Simulation summary

Task: estimate the DFT (r2SCAN) result for the recoil ejection of CuCl from the surface of surface obtained by adding 9.1 Cl atoms per nm² to bare Cu(111) (outward kick normal to the surface on all of CuCl including shared ligands, 9 Cu-Cu, 2 Cu-Cl, 2 Cl-Cu bonds to the surface, Cu 1.60 Å below the highest atom, A = 0.66 nm², T = 0 K).
Answer: ⟨d(Cu-Cu)⟩ to the surface before the kick 2.60 Å, mean length of its Cu–Cl bonds with the surface prior to the kick 2.50 Å, mean length of its Cl–Cu bonds with the surface prior to the kick 2.32 Å, Cu-Cl bond distance internal to the group, pre-kick 2.49 Å, net Bader charge on the group before the kick -0.12 e and QTAIM charge of the kicked Cu atom prior to the kick 0.36 e